| compound | case | method | remark | result |
|---|---|---|---|---|
| reaction Ti(CH3)Cp2* → Ti(CH3)(Cp)* + (Cp)* on Si/Ti-terminated C54-TiSi2(131) (axes a < b < c) | - | harmonic transition-state theory on optB88-vdW//rev-vdW-DF2 | the same calculation in rev-vdW-DF2 missed its lab check on barriers | log10 k_b (s⁻¹ per site, unit coverages) at 300 °C -1.8 |
| the reaction NH3* + F* → NH2* + HF* on Ir(211) precovered with 12.8 F per nm² | 1.09 nm² cell | harmonic transition-state theory on optB88-vdW//rev-vdW-DF2 | the same calculation in rev-vdW-DF2 missed its lab check on clean surfaces' barriers; the layer rearranges into a higher form than its reference, and a lower one may exist; an adsorbed state may be short-lived | log10 k_b (s⁻¹ per site, unit coverages) at 300 °C 7.9 |
| elementary step SiH3SiH2SiH2* → SiH2SiH2* + SiH3* over Mo/Si-terminated MoSi2(110) (tetragonal phase) | - | harmonic transition-state theory on RPBE//rev-vdW-DF2 | - | log10 k_b (s⁻¹ per site, unit coverages) at 300 °C 10.3 |
| reaction Al(CH3CH(CH2)CH3)(hfac)* → Al(CH3CH(CH2)CH3)* + hfac* on Al/Cu-terminated θ-CuAl2(101) | hfac: hexafluoroacetylacetonate | harmonic transition-state theory on r2SCAN+rVV10//rev-vdW-DF2 | the same calculation in rev-vdW-DF2 missed its lab check on barriers; the surface itself rearranges; the saddle has no imaginary mode on a rigid slab | log10 k_b (s⁻¹ per site, unit coverages) at 300 °C 8.0 |
| breakdown of Al(CH3)3Cl already adsorbed on ruthenium (0001) into Al(CH3)2Cl* and CH3* | - | harmonic transition-state theory on r2SCAN+rVV10//rev-vdW-DF2 | the same calculation in rev-vdW-DF2 missed its lab check on barriers | log10 k_b (s⁻¹ per site, unit coverages) at 300 °C 11.7 |
| the reaction MoOCl* → MoO* + Cl* on Si-terminated Mo3Si(110) precovered with 14.8 Si per nm² | 1.35 nm² cell | harmonic transition-state theory on optB88-vdW//rev-vdW-DF2 | the same calculation in rev-vdW-DF2 missed its lab check on clean surfaces' barriers; the surface itself rearranges; an adsorbed state may be short-lived; the layer rearranges into a higher form than its reference, and a lower one may exist; the layer has a lower arrangement that the search missed | log10 k_b (s⁻¹ per site, unit coverages) at 300 °C 7.7 |
| reaction Al(CH3)2(Cp)* → Al(CH3)2* + (Cp)* on Al-terminated Ni2Al3(10-11) | - | harmonic transition-state theory on rev-vdW-DF2 | this method missed its lab check on barriers | log10 k_b (s⁻¹ per site, unit coverages) at 300 °C 8.5; log10 of the reaction probability per incident gas molecule at 300 °C 0.0 |
| elementary step SiH4* → SiH3* + H* on NiSi(111) (Ni/Si termination, CH2CHCH2 precoverage 1.7 nm⁻²) | periodic surface cell of 1.16 square nanometres | harmonic transition-state theory on RPBE//rev-vdW-DF2 | - | log10 k_b (s⁻¹ per site, unit coverages) at 300 °C 0.3; log10 of the reactive sticking coefficient at 300 °C, neglecting site blocking by the layer -6.2 |
| the reaction HI* → H* + I* on Si-terminated tetragonal WSi2(112) precovered with 14.5 O per nm² | 1.24 nm² cell | harmonic transition-state theory on r2SCAN+rVV10//rev-vdW-DF2 | the same calculation in rev-vdW-DF2 missed its lab check on clean surfaces' barriers; the surface itself rearranges; the layer rearranges into a lower form than its reference; the layer has a lower arrangement that the search missed; the barrier may be too high, as the path starts above the reactants' lowest state; the layer rearranges into a higher form than its reference, and a lower one may exist; may include a further rebuilding of the surface | log10 k_b (s⁻¹ per site, unit coverages) at 300 °C -13.1 |
| O-O bond scission in adsorbed O2 to give 2 O* on Rh(111) precovered by 6.0 P nm⁻² | periodic surface cell of 1.01 square nanometres | harmonic transition-state theory on r2SCAN+rVV10//rev-vdW-DF2 | the same calculation in rev-vdW-DF2 missed its lab check on clean surfaces' barriers; no saddle, as the path falls straight to the products; the slab's lower magnetic state isn't used; may be too fast, as any rise to the separated fragments isn't counted; a reactant or product has no intact minimum | log10 k_b (s⁻¹ per site, unit coverages) at 300 °C -20.6 |
| reaction SiH3CH3* → CH3* + SiH3* on Si-terminated NbSi2(10-12) precovered with 7.8 CH3 per nm² | periodic surface cell of 1.53 square nanometres | harmonic transition-state theory on r2SCAN+rVV10//rev-vdW-DF2 | the same calculation in rev-vdW-DF2 missed its lab check on clean surfaces' barriers; the surface itself rearranges; the layer rearranges into a higher form than its reference, and a lower one may exist; the barrier may be far too high, as the path may not begin at the reactant's lowest pose; may include a further rebuilding of the surface; only an estimate, as no saddle converged | log10 k_b (s⁻¹ per site, unit coverages) at 300 °C 5.2 |
| reaction MoCp2Cl2* + Si(CH3)3* → MoCp2Cl* + SiCl(CH3)3* on Mo(110) | - | harmonic transition-state theory on r2SCAN+rVV10//rev-vdW-DF2 | the same calculation in rev-vdW-DF2 missed its lab check on barriers; an adsorbate's ring lies on the surface, and has nearly left its metal; the barrier may be far too high, as the path may not begin at the reactant's lowest pose | log10 k_b (s⁻¹ per site, unit coverages) at 300 °C -28.6 |
| Si3H8* → SiH3SiH2* + SiH3* on CoSi2(111) with Si termination and a PF3 precoverage of 1.8 per nm² | periodic surface cell of 1.12 square nanometres | harmonic transition-state theory on rev-vdW-DF2 | this method missed its lab check on clean surfaces' barriers; an adsorbed state may be short-lived | log10 k_b (s⁻¹ per site, unit coverages) at 300 °C -5.8 |
| scission of surface-bound I2 to 2 surface-bound I atoms on the Al/Ni termination of NiAl(110) | - | harmonic transition-state theory on rev-vdW-DF2 | this method missed its lab check on barriers; no saddle, as the path falls straight to the products; a reactant or product has no intact minimum | log10 k_b (s⁻¹ per site, unit coverages) at 300 °C -4.2 |
| the reaction CH3CH(CH3)OH* → CH3CH(CH2)OH* + H* on Pt(111) | - | harmonic transition-state theory on RPBE//rev-vdW-DF2 | - | log10 k_b (s⁻¹ per site, unit coverages) at 300 °C 5.6; log10 of the reaction probability per incident gas molecule at 300 °C -14.1 |
| reaction MoCp2* + H* → Mo(Cp)* + CpH* on Mo/N-terminated β-Mo2N(001) | - | harmonic transition-state theory on r2SCAN+rVV10//rev-vdW-DF2 | the same calculation in rev-vdW-DF2 missed its lab check on barriers; a lower path, on which other bonds change too, may exist; only an estimate, as no saddle converged | log10 k_b (s⁻¹ per site, unit coverages) at 300 °C -6.2 |
| reaction Si3H8* → SiH3SiH2SiH2* + H* on Co/Si-terminated CoSi(100) precovered with 1.9 (Cp) per nm² | periodic surface cell of 1.56 square nanometres | harmonic transition-state theory on RPBE//rev-vdW-DF2 | an adsorbate has partly split | log10 k_b (s⁻¹ per site, unit coverages) at 300 °C 7.1 |
| reaction AlCpCl* → AlCl* + (Cp)* on Al/Ru-terminated RuAl(110) | - | harmonic transition-state theory on RPBE//rev-vdW-DF2 | - | log10 k_b (s⁻¹ per site, unit coverages) at 300 °C 8.0 |
| HCHO* → CH2* + O* on Si/Ti-terminated Ti5Si3(0001) | - | harmonic transition-state theory on optB88-vdW//rev-vdW-DF2 | the same calculation in rev-vdW-DF2 missed its lab check on barriers; the program warned about an electronic state; an adsorbed atom has sunk below the surface | log10 k_b (s⁻¹ per site, unit coverages) at 300 °C -16.7 |
| splitting of adsorbed SiBr2I2 into adsorbed SiBrI2 and one bromine adatom on the silicon-terminated (210) face of HfSi (axis lengths b < c < a) | - | harmonic transition-state theory on RPBE//rev-vdW-DF2 | it probably has a faster way to split | log10 k_b (s⁻¹ per site, unit coverages) at 300 °C 2.3; log10 of the reaction probability per incident gas molecule at 300 °C 0.0 |
| reaction Al(CH3)3* → Al(CH3)2* + CH3* on Al-terminated γ-TiAl(110) precovered with 8.8 Cl per nm² | periodic surface cell of 1.37 square nanometres | harmonic transition-state theory on r2SCAN+rVV10//rev-vdW-DF2 | the same calculation in rev-vdW-DF2 missed its lab check on clean surfaces' barriers; the surface itself rearranges; the layer rearranges into a lower form than its reference; the layer has a lower arrangement that the search missed; counts from the reactant's rearranged layer; the search may have missed a lower arrangement of the layer; may include a further rebuilding of the surface; the layer is metastable; the slab's lower magnetic state isn't used | log10 k_b (s⁻¹ per site, unit coverages) at 300 °C 1.6 |
| the reaction Hf(NH3)Cl2* → Hf(NH3)Cl* + Cl* on Hf/N-terminated HfN(100) | - | harmonic transition-state theory on r2SCAN+rVV10//rev-vdW-DF2 | the same calculation in rev-vdW-DF2 missed its lab check on barriers; a lower minimum than the products' lies just after the saddle | log10 k_b (s⁻¹ per site, unit coverages) at 300 °C 9.5 |
| reaction ZrCp2Cl2* + AlI3* → ZrCp2Cl* + AlClI3* on Al-terminated D023-ZrAl3(110) | - | harmonic transition-state theory on rev-vdW-DF2 | this method missed its lab check on barriers; only an estimate, as no saddle converged; further bonds break past the saddle | log10 k_b (s⁻¹ per site, unit coverages) at 300 °C 13.1 |
| elementary step Al(CH3)3* → Al(CH3)2* + CH3* over the Al termination of Al3Ti(110) in the presence of preadsorbed titanium (17.9 atoms/nm²) | periodic surface cell of 1.4 square nanometres | harmonic transition-state theory on r2SCAN+rVV10//rev-vdW-DF2 | the same calculation in rev-vdW-DF2 missed its lab check on clean surfaces' barriers; the surface itself rearranges; the program warned about an electronic state; the layer rearranges into a lower form than its reference; no saddle was found on the path | log10 k_b (s⁻¹ per site, unit coverages) at 300 °C 1.9 |
| reaction Ni(CO)4* + O* → Ni(CO)3* + CO2* on the Ni(111) surface | - | harmonic transition-state theory on r2SCAN+rVV10//rev-vdW-DF2 | the same calculation in rev-vdW-DF2 missed its lab check on barriers; the barrier may be far too high, as the path may not begin at the reactant's lowest pose; the path's real top is probably higher; only an estimate, as no saddle converged | log10 k_b (s⁻¹ per site, unit coverages) at 300 °C 3.2 |
| the reaction Sc(Me-amd)Cp2* + H* → Sc(Me-amd)(Cp)* + CpH* on Sc/Si-terminated ScSi(010) (axes c < a < b) | Me-amd: N,N'-dimethylacetamidinate | harmonic transition-state theory on optB88-vdW//rev-vdW-DF2 | the same calculation in rev-vdW-DF2 missed its lab check on barriers; the path may rise further; only an estimate, as no saddle converged | log10 k_b (s⁻¹ per site, unit coverages) at 300 °C -4.2 |
| SiCl4* → SiCl3* + Cl* on Ru/Si-terminated CsCl-type RuSi(110) with 14.4 Si/nm² preadsorbed | periodic surface cell of 0.97 square nanometres | harmonic transition-state theory on RPBE//rev-vdW-DF2 | the surface itself rearranges; DFT didn't follow the whole path | log10 k_b (s⁻¹ per site, unit coverages) at 300 °C -2.9 |
| reaction Ir(cyclo[CCHCHCHCH])* → Ir* + cyclo[CCHCHCHCH]* on Si-terminated IrSi(011) (axes b < a < c) precovered with 15.3 Si per nm² | periodic surface cell of 1.57 square nanometres | harmonic transition-state theory on RPBE//rev-vdW-DF2 | the surface itself rearranges; an adsorbed state may be short-lived; the saddle has no imaginary mode on a rigid slab; the layer is metastable | log10 k_b (s⁻¹ per site, unit coverages) at 300 °C -1.1 |
| AlI* → Al* + I* bond scission on Al/Co-terminated CoAl (110) pre-covered with 5.5 P nm⁻² | periodic surface cell of 0.91 square nanometres | harmonic transition-state theory on r2SCAN+rVV10//rev-vdW-DF2 | the same calculation in rev-vdW-DF2 missed its lab check on clean surfaces' barriers; the energy of spin polarization is rev-vdW-DF2's; the slab's lower magnetic state isn't used | log10 k_b (s⁻¹ per site, unit coverages) at 300 °C 8.7 |